First-principles data

When monoclinic Cd₂Fe₇MnTa₂ [Pm, monoclinic] is calculated with r2SCAN (remark: doubtful: it includes the strain energy of another functional's geometry), the mixing energy relative to TaFe₄Cd and TaMn₄Cd in the F-43m structure is -2.877 meV per atom. We ran AM05 on monoclinic CdFe₂Mn₂Ta [C2, monoclinic] (remark: doubtful: it includes the strain energy of another functional's geometry) and found that its mixing energy relative to TaFe₄Cd and TaMn₄Cd in the F-43m structure is 10.24 meV per atom.